Simulation summary

With DFT (PBEsol), we obtain for Al₃BiO₆ [R3, No. 146] an effective mass of electrons of 0.61 m_0.

Calculations on SnSi5C6 [P3m1] (+1.2% biaxial strain in the (0001) plane) with GFN1-xTB (tight binding) yield an effective mass of electrons of 0.81 m_0.

Calculations on 3C-germanium carbide (under biaxial strain of -2.25% in the (110) plane, other dimensions fixed) with GFN1-xTB (tight binding) yield an effective mass of electrons of 0.36 m_0.

With DFT (PBE), we obtain for NbTaSc₂O₈ [P2, No. 3] an effective mass of electrons of 2.06 m_0.

With PBE+D3(BJ), we obtain for H2Sb2HfO6 [P-3m1] an effective mass of electrons of 0.54 m_0.

With r2SCAN meta-GGA, we obtain for Ruddlesden-Popper ZrSr₂O₄ [I4/mmm, No. 139] (biaxial ε∥ = -3%, (001) plane) (remark: doubtful) an effective mass of electrons of 0.51 m_0.

Calculations on Al₂AsSb [P-4m2, No. 115] with WC yield an effective mass of electrons of 0.13 m_0.

Calculations on Cs₂SiSe₃ [C2/m, No. 12] with PBEsol+D3(BJ) (remark: doubtful: the differences between the cells may be largely numerical noise or rounding) yield an effective mass of electrons of 1.22 m_0.

With DFT (PBEsol), we obtain for Ag2MgHgAs2S6 [P1] (-0.75% uniaxial strain along [100]) an effective mass of electrons of 0.44 m_0.

Calculations on LaInV2O8 [I-4m2] with DFT (PBEsol) yield an effective mass of electrons of 1.58 m_0.

Calculations on GeBi₂Sb₂S₇ [P3m1, No. 156] with r2SCAN meta-GGA yield an effective mass of electrons of 0.23 m_0.

With DFT (PBE), we obtain for niobium oxyphosphate [P4/nmm, No. 129] an effective mass of electrons of 1.72 m_0.